MnZrBa2O6 (Fm-3m, cubic)
functional: LDA+U
remark: not the ground state; doubtful
hole conductivity effective mass (directional harmonic mean): 1.180 mₑ

Cd2MgSe2Te (P3m1, trigonal), neutral interstitial H (H(i)), 24-atom cell, from the pure elements
functional: GGA-PBEsol
defect formation energy: 1.8 eV

ZrTi2N4 (Cmcm), Ta substituting for Ti, 1 in 12
functional: GGA-PBEsol
average DOS within approximately ±0.4 eV of the Fermi level: 0.082 states/eV per atom

PtLuAs (P63/mmc, hexagonal), Al substitutional on Pt (Al(Pt)), 1 in 12
functional: r²SCAN
cell length a: 4.215 Å
c-axis lattice parameter: 15.19 Å
⟨d_NN⟩ (dopant site, 3-fold coordination): 2.468 Å
volumetric strain based on volume per atom: 0.864 %

Au2YbSi2 (I4/mmm, tetragonal), (1 0 0) surface, 4.3 Å film
functional: HSE
remark: doubtful
vacuum work function: 4.2 eV

Sr3Mg2Zn7 (C2/m)
functional: PET-OMAD-S (machine-learned potential)
bulk elastic modulus: 41 GPa

Ga2CoRu (Fm-3m, cubic), (1 1 0) surface, 4.1 Å film
functional: HSE
remark: doubtful
vacuum work function: 4.4 eV

Al2Ti2Hf (P4/mbm, tetragonal), (1 0 0) surface, 14.7 Å film
functional: r2SCAN+SOC
remark: doubtful: it includes the strain energy of another functional's geometry
surface energy per unit area: 2.1 J/m²

GaV2C MAX phase, F substitutional on C (F(C)), 1 in 8
functional: r²SCAN
substitution energy E_sub: 0.5 eV

Pt4Cu5 (I4/mmm), (001) surface, 5.7 Å film
functional: PET-OMat-S (machine-learned potential)
surface energy per unit area: 1.8 J/m²

AsO2 (Pnma), sheet, 1 layer
functional: SevenNet-0+D3(BJ) (machine-learned potential)
cleavage energy E_cl: 0.8 J/m²

CoI3 (R-3, rhombohedral), isolated sheet, 2 layers
functional: rVV10
VBM depth below vacuum: 5.6 eV

6H-BaFeO3 (P63/mmc), Cd substituting for Fe (site 2 of 2), 1 in 6
functional: r²SCAN
average DOS within approximately ±0.4 eV of the Fermi level: 0.133 states/eV per atom
spin polarization near E_F: 3.16 %
total spin moment per cell: 18 μ_B
largest local magnetic moment (spin contribution): 3.757 μ_B

ZrHf5C3O2 (P1, triclinic)
functional: GGA-PBEsol
isotropic aggregate V_S: 3.208 km/s
Θ_D (elastic): 450.8 K

Ga3In3PSb5 (Pmm2, orthorhombic)
functional: TASK
average DOS within approximately ±0.4 eV of the Fermi level: 0.018 states/eV per atom

Co5Pd2 (C2/m), (001) surface, 15.1 Å film
functional: r²SCAN
average DOS within approximately ±0.2 eV of the Fermi level: 0.829 states/eV per atom
spin polarization near E_F: -68.38 %
largest local magnetic moment (spin contribution): 2.111 μ_B

LaNaCs2Br5Cl (I4mm, tetragonal)
functional: SevenNet-l3i5+D3(BJ) (machine-learned potential)
remark: doubtful: the cell and its end members may not have kept one structure
energy of mixing ΔE_mix (reference states: Cs2NaLaCl6 and Cs2NaLaBr6, both in space group I4/mmm): 0.181 meV per atom

In2Co (Fddd, orthorhombic)
functional: HSE
computed E_gap: 0.0 eV

CuSiO3 (copper(II) metasilicate) (Pmma, orthorhombic)
functional: PBEsol+D3(BJ)
remark: not the ground state
largest local magnetic moment (spin contribution): 0.659 μ_B

YInO3 (yttrium indate) (P63cm, hexagonal), Ta substitutional on Y (Ta(Y)) (site 2 of 2), 1 in 6
functional: DD-RSH-CAM
computed energy of the lowest unoccupied state relative to the highest occupied state: 0.000 eV

Zn2CoSc3 (P4/mmm, tetragonal), neutral vacancy on the Sc sublattice (V(Sc)) (next to 4 Co, 6 Sc and 4 Zn), 24-atom cell, from the pure elements
functional: BEEF-vdW
remark: doubtful: it includes the strain energy of another functional's geometry
defect formation energy: 2.3 eV

Al4SrBa (F-43m, cubic), neutral Sr on the Ba site (Sr(Ba)), 24-atom cell
functional: LAK
average DOS within approximately ±0.4 eV of the Fermi level: 0.469 states/eV per atom

BSe (boron monoselenide), Si substitutional on B (Si(B)) in a sheet, 1 in 32
functional: HSE
remark: doubtful
EA: 2.9 eV

Zn6Mg2Cs2As3P3 (C2, monoclinic)
functional: mBJ
hole conductivity effective mass (directional harmonic mean): 0.485 mₑ

Ta2Hf2C3N (Pmmm, orthorhombic), neutral N on the C site (N(C)) (next to 2 Hf and 4 Ta), 32-atom cell
functional: r²SCAN
mean radial displacement of the defect's first coordination shell (positive outward): 0.030 Å
greatest distance moved by any host atom: 0.060 Å

ZnAuTi4 (P4/mmm, tetragonal), (1 1 0) surface, 6.4 Å film
functional: PET-OMat-S (machine-learned potential)
surface energy per unit area: 1.8 J/m²

CuAgY (I4mm, tetragonal), (1 1 0) surface, 5.0 Å film
functional: GGA-PBEsol
vacuum work function: 3.3 eV

CrMo2CN2 (P-6m2), (11-20) surface, 8.5 Å film
functional: r²SCAN
avg. NN distance r_NN: 2.026 Å
film thickness (nucleus to nucleus): 7.018 Å
minimum interatomic distance: 1.872 Å

Nb5Ta2, (0001)-cut slab, about 13 Å thick ({111} on the underlying cubic axes), with Mo for the outermost Ta
functional: LDA
computed E_gap: 0.0 eV

ScY5Sb6 (C2/m, monoclinic), Te substitutional on Sb (Te(Sb)) (site 2 of 2), 1 in 18
functional: r2SCAN+SOC
remark: doubtful: it includes the strain energy of another functional's geometry
substitution energy E_sub: -0.8 eV

In2Te, (110) film, about 12 Å thick, with Ag for the outermost In
functional: HISS
remark: doubtful: this k-mesh is coarse for a metal
vacuum work function: 4.5 eV

Ni5Cr3 (Cmmm, orthorhombic), Au substitutional on Ni (Au(Ni)) (site 1 of 3), 1 in 20
functional: r²SCAN
remark: doubtful
substitution energy E_sub: 0.3 eV